r2SCANh predicts that α-LiAlO2 [R-3m] has a clamped-ion dielectric permittivity ε(∞) of 2.86, a wavenumber of the lowest optical phonon at the Γ point of 261 cm-1 and a maximum zone-center phonon frequency with LO-TO splitting of 868 cm-1. r²SCAN predicts that tetragonal Re2W3Ta2 [I4/mmm, #139] has a volume of 16.1 Å^3/atom.